Compound; Space group; System; Functional; Remark; Result
Hf3SiO8; P-43m, #215; -; hybrid DFT (HSE06); -; calculated band gap 5.93 eV
GeSi3C3Sn; Cm, #8; -; DFT (r2SCAN); -; "shortest distance from Ge to its first shell of neighbours 2.271 Å; longest distance from Ge to its first shell of neighbours 2.496 Å"
Li4YTaO6; C2; +0.8% uniaxial strain along [100]; DFT-PBEsol; doubtful; hole mass (harmonic mean over directions) 1.691 m_e
KLi2AuO2; I4mm, #107; -; DFT-PBE; -; calculated smallest direct gap 3.211 eV